We ran DFT (r2SCAN) on Sn at the Σ13 symmetric tilt grain boundary of hcp Ru with boundary plane (314̄0) and tilt axis [0001] (solute on the Ru site 2.2 Å away from the interface plane, boundary area of 0.83 nm² per solute atom) (remark: this method missed its lab check) and found that its segregation energy from substitutional solution in bulk ruthenium (negative when the solute is bound) is -0.62 eV.
We ran DFT (PBEsol) on interfacial Zn at coincident Ru(0001)/TiN(001) (1.01 nm² of interface per solute atom, surface cell ratio 16:11, relative rotation 4.3°, residual TiN strain 3.1% / -0.2%) (remark: not checked against measurements; an idealized interface, with no sites tried inside the TiN) and found that its minimum segregation energy over all sites, relative to a substitutional site in bulk Ru (negative if bound) is -1.24 eV.
When Mn at the Ru/Ti coincidence interface (Ru(0001) ∥ Ti(0001)) (solute on the most open Ru site, 1.01 nm² per solute atom, 16:13 surface-cell match, 13.9° rotation, Ti strain 2.2% and 2.2%) is calculated with DFT (r2SCAN) (remark: not checked against measurements; an idealized interface, with no sites tried inside the Ti), the segregation energy from substitutional solution in bulk ruthenium (negative when the solute is bound) is -0.04 eV.
We ran rev-vdW-DF2 on Ti at the coincidence interface between Ru(0001) and bilayer graphene (one solute atom in 0.82 nm², cells matched 13:16 at the surfaces, in-plane twist 13.9°, graphene strains -1% and -1%) (remark: not checked against measurements; an idealized interface, with no sites tried inside the graphene) and found that its minimum segregation energy over all sites, relative to a substitutional site in bulk Ru (negative if bound) is -0.96 eV.
When P at the coincidence interface of Ru(0001) with N-terminated wurtzite AlN(000-1) (substituting for Ru 1.0 Å from the interface plane, one solute atom per 0.76 nm², matched at 4:3 surface cells, rotated by 30°, AlN strained by 0.5% and 0.5%) is calculated with DFT (r2SCAN) (remark: not checked against measurements; an idealized interface, with no sites tried inside the AlN), the segregation energy from substitutional solution in bulk ruthenium (negative when the solute is bound) is -1.15 eV.
When silver segregated at the Ru(0001)∥Si-terminated 3C-SiC(111) coincidence interface (solute on the most compressed Ru site, one per 0.76 nm², 4:3 cell match, 30° rotation, SiC strain 1.4% and 1.4%) is calculated with DFT (r2SCAN) (remark: not checked against measurements; an idealized interface, with no sites tried inside the SiC), the segregation energy from substitutional solution in bulk ruthenium (negative when the solute is bound) is 0.16 eV.